Ti$_3$Co$_3$Ge$_2$Si [P$\bar{6}$, #174]
functional: GGA-PBEsol
formation energy: -0.7 eV/atom

HoTiCo$_{11}$ [Imm2, #44]
functional: GGA-PBE
cell parameter a: 4.665 Å
unit-cell edge length b: 8.324 Å
c-axis length: 8.304 Å

Sn$_5$Pb$_3$O$_8$ [P4mm, #99]
functional: r²SCAN
remark: doubtful: the gap is so narrow that the bands may be crossed or inverted
calculated lowest direct band-gap energy E$_{dir}$: 1.086 eV

CsCdIBr$_2$ [P4/mmm, #123]
functional: GGA-PBE
elastic tensor component C$_{33}$: 38.18 GPa
elastic tensor component C$_{44}$: 8.05 GPa
Poisson's ratio (Voigt–Reuss–Hill average): 0.298
longitudinal sound velocity v$_l$ (polycrystalline): 2.786 km/s
isotropic aggregate V$_S$: 1.495 km/s
θ$_D$ from elastic constants: 147.3 K

Ti$_2$Ag [I4/mmm, #139], fixed Zr$_2$Ag cell
functional: CHGNet 0.3.0 (machine-learned potential)
remark: doubtful: it relaxed to a cell whose proportions differ from the given one's by over 8%
lowest ω$_{opt}$(Γ) (< 0 if imaginary): 55.34 cm^-1

dicopper tin trisulfide (Cu$_2$SnS$_3$) [Cc, #9], (001) in-plane biaxial strain of +2.4%
functional: r²SCAN
strain energy E$_s$: 9.382 meV atom⁻¹
average of the two in-plane principal stresses (tension taken as positive): 3.185 GPa

wurtzite SiGe [P63mc]
functional: PET-MAD-S 1.6 (machine-learned potential)
isotropic shear modulus μ (Hill approximation): 49.00 GPa
VRH-averaged elastic modulus E: 122.1 GPa
total energy with respect to the P3m1 structure: 10.81 meV atom⁻¹

Pb2ZrTiO6 [R3m]
functional: GGA-PBEsol
formation energy: -2.4 eV/atom